Calculated properties

formula & system & theory & remark & 0/-1 trap level above the valence band edge of 4H-SiC [eV] & 0/-1 ionization level below the CBM of 4H-SiC [eV] & 0/-1 trap level above the valence band edge of amorphous SiO2 [eV] & (0/-1) charge transition level below the CBM of amorphous SiO2 [eV] \\
\hline
Si_C near the 4H-SiC(11-20)/SiO2 interface & 0.3 Å into the 4H-SiC from interface 2, at a site bonded to 1 O + 3 Si & HSE & one site in one model; one charge is only metastable; includes a wider rearrangement of the stack; its depth differs with its charge; this method missed its lab check & 3.97 & -0.84 & 6.08 & 1.39 \\